Simulation summary

La5Ir19P12 (P-62m)
functional: r2SCAN meta-GGA
DOS(E$_{F}$): 0.40 per eV per atom

Ca$_{2}$SnSb$_{4}$ (P$\bar{4}$m2, tetragonal)
functional: r2SCAN+rVV10
DOS(E$_{F}$): 0.31 per eV per atom

ZrNiZn5 (P4/mmm)
functional: r2SCAN meta-GGA
DOS(E$_{F}$): 0.37 per eV per atom

ErNi2B2 (C2/c)
functional: r2SCAN meta-GGA
DOS(E$_{F}$): 0.45 per eV per atom